Calculated properties

## Mg-Pt-Au compound MgPt2Au8 (C2/m)
r2SCAN results
first-neighbor distance r(Pt–Au): 2.83 Å
smallest gold–gold separation d_min: 2.85 Å
first-neighbor distance r(Mg–Au): 2.86 Å

## calcium copper phosphide (CaCu5P2) (Immm)
r2SCAN results
first-neighbor distance r(Cu–P): 2.26 Å
first-neighbor distance r(Ca–P): 2.91 Å